Relaxed structures from a DFT study of Ca on Al's site next to Zr on Al's site in AlN (P63mc)

They can include metastable forms, forms that only their symmetry keeps from distorting, and reference structures, such as a clean host or a free molecule. Many lattices were held, and may come from another functional. Learned potentials proposed many of the starting structures, and made any amorphous part.

A supercell with the defect (78 Al, 1 Ca, 80 N and 1 Zr atoms), relaxed in r2SCAN:
160
Lattice="-12.4285 0 0 6.2142 -5.3817 9.9579 -1.5536 13.4542 0" pbc="T T T"
Al -6.212 1.793 0.001
Al -3.109 1.799 0.001
Al -12.465 1.874 0.016
Al -9.286 1.871 0.014
Al -10.877 4.499 0
Al -7.738 4.503 0.006
Al -1.576 4.513 0.004
Al -9.308 7.149 0.007
Al -6.205 7.183 0.012
Al -3.127 7.154 0.005
Al -7.76 9.862 0.008
Al -4.668 9.869 0.011
Ca -12.428 12.533 0.012
Al -6.214 12.565 0.01
N -7.773 -0.897 1.899
N -4.66 -0.887 1.904
N -1.547 -0.895 1.899
N -9.323 1.8 1.904
N -6.217 1.789 1.897
N -3.103 1.792 1.898
N 0.001 1.804 1.907
N -10.878 4.485 1.896
N -7.761 4.482 1.902
N -4.66 4.475 1.896
N -1.557 4.488 1.9
N -9.322 7.163 1.903
N -6.211 7.181 1.927
N -3.109 7.165 1.902
N 0 7.178 1.897
N -10.874 9.869 1.895
N -7.762 9.865 1.927
N -4.667 9.868 1.929
N -1.554 9.869 1.896
N -10.875 -0.894 2.234
Al -7.774 0.895 2.491
Al -4.659 0.903 2.491
Al -1.547 0.896 2.491
Al -9.324 3.593 2.491
Al -6.213 3.579 2.485
Al -3.102 3.584 2.487
Al -0.003 3.597 2.498
Al -10.881 6.276 2.488
Al -7.771 6.271 2.488
Al -4.654 6.265 2.486
Al -1.55 6.279 2.487
Al -9.333 8.961 2.473
Al -6.213 8.969 2.522
Al -3.096 8.962 2.472
Al 0 8.975 2.482
Al -7.769 11.678 2.48
Al -4.658 11.679 2.481
Al -10.876 0.918 2.562
Al -10.86 11.651 2.558
Al -1.568 11.651 2.558
N -9.286 -1.815 4.448
N -6.214 -1.763 4.372
N -3.105 -1.763 4.374
N -0.036 -1.816 4.448
N -7.775 0.907 4.39
N -4.658 0.904 4.392
N -1.545 0.905 4.391
N 1.55 0.943 4.448
N -9.33 3.59 4.382
N -6.213 3.579 4.376
N -3.095 3.579 4.38
N -0.003 3.599 4.395
N -7.778 6.263 4.384
N -4.648 6.257 4.383
N -1.548 6.275 4.383
N 1.547 6.275 4.383
N -9.341 8.958 4.363
N -3.088 8.957 4.363
N 0 8.967 4.384
N -6.213 8.968 4.495
Al 1.552 -0.893 4.923
Al -7.834 9.907 4.91
Al -4.593 9.907 4.91
Al -7.768 -0.878 4.995
Al -4.66 -0.888 4.973
Al -1.552 -0.878 4.997
Al -9.322 1.808 5.001
Al -6.216 1.791 4.98
Al -3.099 1.792 4.981
Al -0.005 1.814 5.004
Al -7.773 4.459 4.965
Al -4.652 4.453 4.964
Al -1.554 4.487 4.983
Al 1.552 4.487 4.984
Al -6.212 7.102 4.957
Al -9.332 7.172 4.96
Al -3.096 7.171 4.959
Al 0 7.174 4.976
Al -1.546 9.854 4.992
Al 1.546 9.856 4.993
N -6.39 -3.477 6.8
N -2.93 -3.478 6.801
N -7.784 4.418 6.845
N -4.642 4.414 6.844
N -9.336 7.19 6.848
N -3.092 7.187 6.847
N 0.032 -3.589 6.886
N 3.075 -3.586 6.887
N -7.791 -0.854 6.885
N -4.659 -0.907 6.88
N -1.528 -0.855 6.887
N 1.551 -0.889 6.857
N -6.214 1.781 6.878
N -3.097 1.777 6.879
N 0 1.816 6.897
N 3.098 1.796 6.891
N -1.555 4.485 6.884
N 1.554 4.491 6.884
N -6.213 6.991 6.877
N 0 7.175 6.874
Zr -6.214 9.016 7.316
Al -7.847 6.184 7.449
Al -4.58 6.181 7.448
Al 0.015 -1.787 7.454
Al 3.092 -1.781 7.453
Al -6.259 -1.719 7.48
Al -3.061 -1.72 7.482
Al -7.78 0.922 7.479
Al -4.658 0.902 7.469
Al -1.536 0.918 7.487
Al 1.547 0.893 7.462
Al -6.213 3.575 7.461
Al -3.092 3.562 7.48
Al 0.002 3.6 7.485
Al 3.09 3.573 7.485
Al -1.546 6.275 7.476
Al 1.546 6.279 7.476
Al -3.04 8.965 7.471
Al 0 8.961 7.479
Al 3.04 8.968 7.471
N -4.662 -4.174 9.297
N -4.41 6.124 9.265
N 4.41 6.127 9.265
N -1.559 -4.487 9.367
N 1.555 -4.482 9.375
N 4.666 -4.483 9.367
N 0.003 -1.801 9.362
N 3.105 -1.791 9.362
N -6.245 -1.732 9.368
N -3.077 -1.732 9.371
N -4.66 0.903 9.366
N -1.532 0.901 9.384
N 1.541 0.88 9.372
N 4.652 0.914 9.375
N -3.067 3.532 9.378
N 3.065 3.539 9.383
N -6.214 3.59 9.364
N 0.003 3.587 9.384
N -1.507 6.274 9.374
N 1.509 6.278 9.374
Al -4.614 4.443 9.946
Al 4.614 4.445 9.947
Al -3.064 7.147 9.95
Al 1.551 -0.907 9.954
Al -6.216 1.8 9.956
Al 3.065 7.15 9.95
